{"formula": "V4GeC2S", "sg": "P-6m2", "xc": "DFT (r2SCAN)", "V_zz at the S nucleus [×10²¹ V/m²]": 2.04, "sulfur electric field gradient (EFG) asymmetry parameter": 0.00, "size of the S NMR quadrupolar coupling C_Q [MHz]": 3.43, "S NQR frequency ν_NQR (highest line) [MHz]": 1.71}
{"formula": "CrNb3(PO4)6", "sg": "R3", "xc": "r2SCAN+U", "electron effective mass [m_0]": 7.20}